compound & method & shortest C-Ir distance (adsorbate C, surface Ir) [Å] & shortest N-Ir distance (adsorbate N, surface Ir) [Å] & longest carbon-nitrogen bond length in the adsorbate [Å] & C–C bond length in the adsorbate [Å] & longest carbon-hydrogen bond length in the adsorbate [Å] \\
\hline
CH3C(N)NC/Ir(111) & rev-vdW-DF2 & 2.05 & 2.02 & 1.41 & 1.49 & 1.10 \\